{"formula": "monoclinic zirconium(IV) oxide", "case": "defect pair of Sr replacing Zr and Cl replacing O", "xc": "HSE", "remark": "the host may rearrange around Cl_O(+3); the host may rearrange around Sr_Zr(0)", "pairing energy ((Cl_O-Sr_Zr)^+4 formed from Cl_O^+3 + Sr_Zr^0 + h⁺, > 0 is attractive) [eV]": 1.18, "pairing energy ((Cl_O-Sr_Zr)^+3 formed from Cl_O^+3 + Sr_Zr^0, > 0 is attractive) [eV]": 1.06}
{"formula": "monoclinic gallium sesquioxide", "case": "defect pair of a vacant O site and Ge replacing Ga", "xc": "r²SCAN", "pairing energy ((Ge_Ga-Va_O)^+1 formed from Ge_Ga^+1 + Va_O^0, > 0 is attractive) [eV]": 0.43}
{"formula": "rhombohedral lanthanum aluminium oxide", "case": "defect pair of Sr replacing La and N replacing O", "xc": "HSE", "remark": "N_O–Sr_La(+6) may not be converged", "pairing energy ((N_O-Sr_La)^+6 formed from N_O^+4 + Sr_La^+2, > 0 is attractive) [eV]": 1.28}
{"formula": "α-SnO", "sg": "P4/nmm", "case": "K on Sn's site next to a vacancy of O", "xc": "HSE", "pairing energy (Fermi energy at the conduction band edge, > 0 is attractive) [eV]": -0.03}
{"formula": "cubic diamond (carbon)", "case": "defect pair of a P substitutional and a P substitutional", "xc": "HSE", "remark": "P_C–P_C(-1) is lower with its parts further apart", "pairing energy ((P_C-P_C)^-1 formed from P_C^0 + P_C^0 + e⁻, > 0 is attractive) [eV]": 0.32}
{"formula": "theta-aluminum(III) oxide", "sg": "C2/m, No. 12", "case": "defect pair of a vacant O site and Hf replacing Al", "xc": "HSE", "remark": "Hf_Al–v_O(+3) is lower with its parts further apart", "pairing energy ((Hf_Al-Va_O)^+3 formed from Hf_Al^+1 + Va_O^+2, > 0 is attractive) [eV]": -1.27}
{"formula": "germanium (Ge)", "case": "divacancy (V2)", "xc": "HSE", "pairing energy (Fermi energy at the valence band edge, > 0 is attractive) [eV]": 1.52, "pairing energy (neutral defects, > 0 is attractive) [eV]": 1.52}